First-principles data

Crystal & Symmetry & Case & Theory & Change of the net moment by a vacancy [μB] \\
\hline
NiScAlO4 & P4122 & neutral O vacancy & r²SCAN+U & 0.00 \\